Computed values

freestanding rutile-type TiO2 (P42/mnm) nanosheet with (110) faces and a thickness of 6 cation layers, 2×1 cell, bare faces, 2 gadolinium in place of titanium and 1 oxygen vacancy per 38 Å² cell, dopants in the first cation layer from the surface; one-shot HSE06 on r2SCAN+rVV10 orbitals and geometries (remark: not checked against measurements; includes a lasting rearrangement of the host); solution energy (taking up bixbyite Gd2O3 and giving off rutile TiO2) 0.284 eV per Gd
a free-standing (001) film of 6 cation layers cut from antipolar orthorhombic (Pbca) HfO2, indexed on a 10.0 × 5.2 × 5.0 Å cell, bare, doped with 2 Gd for Hf and 1 O vacancy per 52 Å² cell, dopants in the outermost cation layer; one-shot HSE06 on r2SCAN+rVV10 orbitals and geometries (remark: not checked against measurements); doping reaction energy (reactant: bixbyite Gd2O3, by-product: monoclinic HfO2) -0.299 eV per Gd